{"compound": "hydroxylated α-cristobalite SiO2(101) with 4.9 single silanols per nm²", "system": "reaction O-H* + CoCl2(tmeda) → O-CoCl(tmeda)* + HCl (first ligand exchange; tmeda = tetramethylethylenediamine), 1.63 nm² cell", "method": "transition-state theory on HSE06-D3(BJ)//r2SCAN+rVV10", "remark": "r2SCAN+rVV10 missed its lab check on barriers; the products lie above the transition state; the saddle may be that of another motion", "log₁₀ of the first-order rate constant for reaction from the adsorbed state, in s⁻¹, at 100 °C": -1.5, "log₁₀ of the first-order rate constant for reaction from the adsorbed state, in s⁻¹, at 200 °C": 1.4, "log₁₀ of the first-order rate constant for reaction from the adsorbed state, in s⁻¹, at 300 °C": 3.3, "log₁₀ of the first-order rate constant for reaction from the adsorbed state, in s⁻¹, at 400 °C": 4.7}